[LDA] ordered GaSe0.5S0.5, two-dimensional (2D) nanosheet: lowest optical phonon at the zone centre (negative if imaginary) = 61.92 cm⁻¹
[HSE06@PBE] PbAl2ZrO6 (R32), P = 4.5 GPa: calculated smallest direct gap = 4.169 eV